First-principles data

| compound | case | theory | remark | r(Hf-Cl) at the TS, bond formed [Å] | Cl-H separation at the saddle point (bond broken in the reaction) [Å] | lower bound on the imaginary frequency of the transition state [1/cm] |
|---|---|---|---|---|---|---|
| amorphous HfO2 with 6.7 F/nm² | etch step *HfF4 + HCl(g) → *HfF4-Cl + H (on 1 O), where Cl is shared with Hf (HCl splitting its H-Cl bond), at a site where one Hf atom starts bonded to O at 1.96, O at 2.03, O at 2.03, F at 2.16, F at 2.18, F at 2.25, F at 2.43 Å, 1.19 nm² cell | r²SCAN+rVV10 | one patch of a glass that a learned potential made; one site of one small amorphous model; the saddle covers only a later part of the step; the saddle may be that of another motion; the surface is metastable, as it has a lower form | 4.40 | 2.14 | 83 |